First-principles data

## vacant oxygen site near the boundary between the Al2O3 overlayer and arsenic-terminated In0.5Ga0.5As(001), 1.8 Å into the amorphous Al2O3 from interface 1, the upper As-terminated (001) face of In0.5Ga0.5As against Al2O3, total charge 0, reaction: the O vacancy + H2 → 2 H on its cations
RPBE results
remark: one path at one site in one model; not checked against measurements
EIS relative to neutral site + H2(g): 1.08 eV
TS energy referenced to the separated reactants, neutral site and gas-phase H2: 1.25 eV
EFS relative to neutral site + H2(g): -0.50 eV

## AlH3(N(CH3)3)* → AlH3* + N(CH3)3* on Ru(0001) precovered with 13.8 Al per nm², in-plane cell area 1.02 nm²
optB88-vdW//rev-vdW-DF2 results
remark: the same calculation in rev-vdW-DF2 missed its lab check on clean surfaces' barriers; an adsorbed state may be short-lived; the surface itself rearranges; no saddle, as the path falls straight to the products
E_max(proposed path) − E(adsorbed reactant): 0.24 eV

## amorphous InGaZnO4 with a low mass density of 4.75 g cm⁻³, O atom (neighbours Ga at 1.93 Å (which has 5 O), Zn at 2.09 Å (4 O), Zn at 2.09 Å (4 O), In at 2.17 Å (6 O)), defect-free, melt-quenched sample 7, broadened by 1 eV, energy scale aligned to the experimental peak of ZnO
r2SCAN with a full core hole results
remark: such values missed their lab check; a learned potential made the glass
O K-edge absorption onset at a cross section of 0.25 Mb: 531.98 eV
center of gravity of the O K-edge absorption from 528 to 548 eV: 538.63 eV
O K-edge XAS peak position (1st of 3 peaks): 534.9 eV
O K-edge absorption peak energy (2nd of 3 peaks): 538.5 eV
hν at O K-edge XAS peak 3 of 3: 542.9 eV

## the reaction SiH3CH3* → SiH2CH3* + H* on Co/Si-terminated CoSi(100) precovered with 3.4 CO per nm², 1.17 nm² cell
r2SCAN+rVV10//rev-vdW-DF2 results
remark: the same calculation in rev-vdW-DF2 missed its lab check on clean surfaces' barriers; the slab's lower magnetic state isn't used
activation barrier relative to the adsorbed reactant: 0.25 eV
activation barrier for the back reaction starting from separately adsorbed products: 0.42 eV
transition-state energy relative to the gas-phase reactant: -1.44 eV

## reaction PtO(MeCp)* → PtO* + (MeCp)* on Pt(111)
rev-vdW-DF2 results
remark: this method puts whole depositions too far uphill; an adsorbate's ring lies on the surface, and has nearly left its metal
surface reaction energy ΔE, each adsorbate in its own cell: -0.24 eV

## AlCpI2 adsorbed on Al-terminated Ni2Al3(10-11)
r2SCAN+rVV10//rev-vdW-DF2 results
remark: the same calculation in rev-vdW-DF2 missed its lab check on binding energies; an adsorbate's ring lies on the surface, and has nearly left its metal; some starts fell apart, so it may be short-lived
harmonic Gibbs free energy of adsorption at 10 Pa and 200 °C: -1.33 eV
harmonic Gibbs free energy of adsorption at 10 Pa and 300 °C: -1.02 eV
harmonic Gibbs free energy of adsorption at 10 Pa and 400 °C: -0.71 eV

## the reaction Sc(MeCp)3* → Sc(MeCp)2* + (MeCp)* on Al/Sc-terminated Al3Sc(111) precovered with 2.5 CH3CH(CH2)CH3 per nm², 2.03 nm² cell
rev-vdW-DF2 results
remark: this method missed its lab check on clean surfaces' barriers; the barrier may be too high, as the path starts above the reactants' lowest state; only an estimate, as no saddle converged
activation barrier relative to the adsorbed reactant: 1.37 eV

## amorphous In-Ga-Zn oxide (In:Ga:Zn = 3:1:1), Zn atom (bonded to 4 O at 1.92 to 2.02 Å), defect-free, quenched sample 6
LAK on r2SCAN geometries results
remark: such values missed their lab check; a learned potential made the glass
⁶⁷Zn quadrupolar coupling constant C_Q: -14.8 MHz

## unpassivated (0001) face of hexagonal La2O3, ordered monolayer of the carboxylic acid C13H26O2 (R-COOH → RCOO* + H*, R = dodecyl, H* on a surface anion), 2.99 molecules/nm², 2 per cell
rev-vdW-DF2 results
remark: this kind of calculation missed its lab check; such tilts were far too large; includes a rearrangement of the surface
average chain tilt angle with respect to the surface normal: 59 degrees

## amorphous gallium-zinc oxide (5:1 Ga:Zn), O atom (neighbours Ga at 1.81 Å (which has 4 O), Ga at 1.91 Å (3 O), Zn at 1.94 Å (4 O); 3.16 Å from the defect) at an O vacancy (charge 0; the missing O was bonded to 3 Ga; nearest metals Ga at 1.6 Å, Ga at 1.6 Å, Ga at 2.9 Å, Zn at 3.7 Å and Ga at 3.7 Å)
HSE06 ΔSCF on r2SCAN geometries results
remark: not checked against measurements; a learned potential made the glass
O 1s core-level binding energy shift relative to the O average in the defect-free film: -0.75 eV

## amorphous In-Ga-Zn-O (In:Ga:Zn = 1:4:1), Ga atom (bonded to 4 O; 3.63 Å from the defect) at an O vacancy (charge 0; the missing O was bonded to 3 Ga; nearest metals Ga at 1.5 Å, Ga at 1.7 Å, Ga at 2.5 Å, Ga at 3.3 Å and Ga at 3.5 Å)
r2SCAN results
remark: not checked against measurements; a learned potential made the glass; with the core hole its sign may differ
initial-state Ga 1s core-level binding energy shift relative to the Ga average in the defect-free film: 0.43 eV
initial-state chemical shift of the Ga 1s XPS binding energy from the same atom's defect-free value: -0.02 eV

## 4H-silicon carbide, Mg_Si–B_Si complex, Si(k) and Si(k) sites, total magnetization 2 μ_B (q = -1) and 1 μ_B (q = -2)
HSE06 results
remark: the spin is unsure; such barriers missed their lab check, and real ones can be far lower
ΔEb for e⁻ capture (Marcus), initial charge state -1: 2.26 eV
Eb (Marcus), hole capture, q = -2: 0.38 eV

## monoclinic HfO2(001) sandwiched between Ti3AlC(001) electrodes, Al atom (bonded to 1 O at 1.86 Å and 7 Ti at 2.79 to 3.07 Å; bonded to the added O; in the electrode's outer plane) at interstitial O (1.9 Å into the monoclinic HfO2(001) from the electrode's outer plane) in a stack
r2SCAN ΔSCF results
remark: atoms' shifts narrowly missed their lab check; one small model of the interface; the stack's own moments are left out; the frozen core made Al's shifts 12% off in test molecules
Al 2p CLS vs. the average BE in the defect-free electrode interior: 0.80 eV

## adsorbate-free (1-102) surface of alpha-phase Al2O3, etch step CH3Cl(g) → CH3 (on 1 O) + Cl (on 1 Al) (CH3Cl breaking its C-Cl bond), simulation cell of 1.22 nm²
r2SCAN+rVV10 results
remark: not checked against measurements
activation energy Ea with respect to the adsorbed reactant state: 1.56 eV
transition-state energy relative to the separated reactants: 0.75 eV
reverse activation energy: 1.95 eV

## amorphous indium-zinc oxide (1:1 In:Zn), O atom (bonded to 4 In; 2.53 Å from the defect) at an O vacancy holding two H (charge 0; as two H on metals; the missing O was bonded to 2 In and 2 Zn; nearest metals Zn at 2.0 Å, In at 2.1 Å, Zn at 2.5 Å, In at 2.7 Å and In at 3.4 Å)
r2SCAN results
remark: such values missed their lab check; a learned potential made the glass; the structure isn't a minimum in HSE06
¹⁷O quadrupole coupling constant (C_Q): 2.12 MHz
quadrupolar asymmetry: 0.27

## hydroxylated (110) face of rutile SnO2 with 4.7 terminal OH and 4.7 bridging OH per nm², reaction OH* + H2O2 → OOH* + H2O (surface group's replacement), A = 1.29 nm² per surface cell
HSE06-D3(BJ)//r2SCAN+rVV10 results
remark: not checked against measurements; sensitive to the slab's thickness
reactant adsorption energy (negative if bound): -0.61 eV
reaction energy after desorption of the gaseous product, relative to the separated reactants: 0.20 eV
reaction energy from separated reactants to separated products, best site found: -0.19 eV
product-complex energy relative to the separated reactants (products adsorbed, not yet desorbed): -0.49 eV
desorption energy of the volatile product: 0.69 eV

## SiH3N(CH3)2* → SiH2N(CH3)2* + H* over RuSi(110) in the CsCl structure type, Ru/Si-terminated, carrying 6.2 CO/nm², in-plane cell area 0.97 nm²
rev-vdW-DF2 results
remark: the surface itself rearranges
breaking Si-H bond distance at the TS: 3.27 Å
magnitude of the imaginary vibrational wavenumber at the saddle point, slab kept rigid: 395 1/cm
Q_ads^TS (Bader, net): -0.33 e
ZPE correction to Ea,fwd: -0.05 eV

## reaction Ta(NH2)Cp2* + H* → Ta(NH2)(Cp)* + CpH* on N-terminated ε-TaN(10-11)
optB88-vdW//rev-vdW-DF2 results
remark: the same calculation in rev-vdW-DF2 missed its lab check; only an estimate, as no saddle converged
activation energy Ea (reference: reactants adsorbed separately): 1.70 eV

## initially bare monoclinic WO3(001), after adsorbing 1.8 HBr per nm², 1.08 nm² cell
r2SCAN+rVV10 results
back bonds broken per computational cell: 0

## gaseous In(NCO), name: (isocyanato)indium
binary-encounter-Bethe (BEB) theory on Hartree-Fock orbitals with an ωB97M-V threshold results
remark: this method missed its lab check
maximum total electron ionization cross section σ_max: 8.23 Å²

## cubic CdMg3Te4 in P-43m, Mo_i, ordered alloy
DD-RSH-CAM results
remark: the guest may have taken a host atom's site
nearest-neighbour Mo–Te distance, charge state -1: 2.86 Å

## HfSi(210) surface reaction SiBrCl2* → SiBrCl* + Cl* (Si-terminated slab, cell edges b < c < a)
harmonic transition-state theory on RPBE//rev-vdW-DF2 results
decadic logarithm of the forward rate coefficient in s⁻¹ at 200 °C: 11.8
decadic logarithm of the forward rate coefficient in s⁻¹ at 300 °C: 12.0
decadic logarithm of the forward rate coefficient in s⁻¹ at 400 °C: 12.1
log10 of the reverse rate coefficient in s⁻¹ per surface site at 300 °C, for unit coverages of the reacting species: 9.0

## HZO in P21, Re_Zr, ordered alloy
DD-RSH-CAM results
remark: spin-orbit coupling matters here, and is left out; less sure for a partly filled d or f shell; an unsure finite-size correction
trap level Et − Ev (-4/-5): 5.69 eV
trap depth Ec − Et (-4/-5): 1.03 eV

## adlayer of acac on Al/Cu-terminated θ-CuAl2(101), 1.88 nm² cell, acac: acetylacetonate
rev-vdW-DF2 results
work function at an adsorbate density of 2.1 nm⁻²: 2.86 eV
Δq_Bader per adsorbate (mean, negative for electron gain) at 2.1 nm⁻²: -1.07 e
work function at an adsorbate density of 3.2 nm⁻²: 2.58 eV
Δq_Bader per adsorbate (mean, negative for electron gain) at 3.2 nm⁻²: -1.57 e

## amorphous Ga-Zn oxide (Ga:Zn = 2:1), Zn atom (bonded to 4 O; 3.81 Å from the defect) (the higher in coupling of 2 such) at an O vacancy (charge 0; the missing O was bonded to 2 Ga and 1 Zn; nearest metals Ga at 1.4 Å, Ga at 1.7 Å, Zn at 2.1 Å, Ga at 3.5 Å and Ga at 3.8 Å)
LAK on r2SCAN geometries results
remark: such values missed their lab check; a learned potential made the glass
⁶⁷Zn quadrupolar coupling constant C_Q: 47.5 MHz

## clean β-Si3N4(0001) surface, Al atom (bonded to O and 2 C, and to N of the surface) of intact adsorbed AlMe2(OiPr), surface concentration Γ = 0.67 nm⁻²
r2SCAN+rVV10 results
remark: the surface is metastable, as it has a lower form; at best metastable, as a reacted form is lower
Al-O bond distance: 1.90 Å
shortest Al–C bond length: 1.92 Å
largest bond length d(Al–C): 2.25 Å
Al(adsorbate)-N(surface) bond distance: 1.80 Å
height above the topmost non-hydrogen atom of the adsorbate-free surface: 1.5 Å

## zinc-blende indium phosphide in F-43m, Au_In, charge +1, spin 3/2, about Td symmetry, nucleus: P with 1 Au at 2.45 Å and 3 In at 2.58 Å, 2.45 Å from the atom with the most spin, mean of 4 alike
DD-PBE0 on HSE06 geometries results
remark: the ground state is unsure
spin density integrated over the atom's Voronoi cell: 0.317 electrons

## atomic I adsorbed on Si-terminated C54-TiSi2(111) precovered with 10.3 CH3 per nm², in-plane cell area 1.36 nm²
rev-vdW-DF2 results
remark: the surface itself rearranges; the layer rearranges into a higher form than its reference, and a lower one may exist; the layer has a lower arrangement that the search missed; may include a further rebuilding of the surface
nearest-neighbour I_ads–Si_surf distance: 2.77 Å

## initially clean Mo(110) surface with Cl at a coverage of 4.8 × 10¹⁴ cm⁻², recoil ejection of MoCl from the surface, outward-normal kick to the whole MoCl group incl. shared ligands, 10 Mo-Mo, 1 Mo-Cl and 2 Cl-Mo bonds to the surface, Mo 1.82 Å below the highest atom, 0.84 nm² cell, 0 K
r2SCAN results
mean length of the Mo-Mo bonds anchoring it to the surface, before the kick: 2.92 Å
bond length d_Mo–Cl to the substrate before the impulse: 2.63 Å
⟨d(Cl-Mo)⟩ to the surface before the kick: 2.52 Å
Mo-Cl interatomic distance within the group, before the kick: 2.64 Å
sum of Bader charges over the group's atoms prior to recoil: -0.35 e
net atomic charge from Bader analysis of the Mo atom about to be kicked: 0.25 e

## C54 TiSi2(001) / 7 atomic planes of N-terminated rock-salt TaN(111) / C54 TiSi2(001) junction, layer sequence from the bottom, lattice-matched with 3:7:3 surface cells, maximum strain of 0.4%, close-packed rows rotated 18° and 18°, each relative to the crystal below, lattice parameters a < b < c
r2SCAN + Landauer transport results
remark: this method missed its lab check on sharp joins of pure metals; an idealized interface; a layer is distorted or partly rebuilt
resistance-area product: 6.88 fΩ m²
R̄: 78.8 %
Landauer conductance per unit area: 0.1145 ×10¹⁵ S/m²

## dissociation of adsorbed Al(CH3)2Cl into adsorbed Al(CH3)2 and Cl on the C-covered, Al-terminated Al3Ta(110) surface (8.6 C nm⁻²), in-plane cell area 1.4 nm²
harmonic transition-state theory on RPBE//rev-vdW-DF2 results
remark: the layer has a lower arrangement that the search missed; the surface itself rearranges; may include a further rebuilding of the surface; further bonds break past the saddle
decadic logarithm of the reactive sticking coefficient at 300 °C in the absence of blocking by the layer: 0.0

## rhombohedral perovskite LAO, N_O, net spin moment: 1 μB for charge +2, 2 μB for charge +1, metastable defect configuration for charge +1
DD-r2SCAN + one-dimensional multiphonon theory with HSE06 coupling results
remark: one charge is never the lowest (negative U); from an extrapolated curve; near or past the s-wave limit, so it only shows fast capture; such values missed their lab check badly, and real capture can be far faster
direct multiphonon electron capture cross-section at 300 K, charge state +2: 7.7e-13 cm²